Calculated properties

Q: What does PBE0 give for tetragonal CsO₂?
A: The O spin moment is 0.31 Bohr magnetons.

Task: estimate the vdW-DF2 result for tetragonal KO₂.
Answer: O spin moment 0.33 Bohr magnetons